Simulation summary

formula	symmetry	case	functional	result
ordered Si2.5Ge0.5C2	I-4, #82	point defect Ge_Si⁰ (4-fold site), 40-atom supercell, elemental reference states	PET-MAD-S 1.6 (machine-learned potential)	formation energy E_f 1.16 eV
ordered In0.25Ga0.75P	R3m, #160	point defect S_P (site 1 of 4), 25% S-doped	DFT (PBEsol)	a-axis length 4.029 Å; unit cell dimension c 37.23 Å; average distance from the impurity site to the 4 nearest atoms 2.388 Å; volume change per atom 2.060 %
N3Nb2Ta	P-6m2, #187	point defect Nb_Ta⁰, 24-atom supercell	DFT (PBE)	electronic DOS in a window of about ±0.4 eV centered on the Fermi energy 0.111 states/eV per atom
O8Ti3V	C2/m, #12	point defect v_O⁰ (site 1 of 3), 36-atom supercell, elemental reference states	DFT (PBEsol)	formation energy E_f 4.38 eV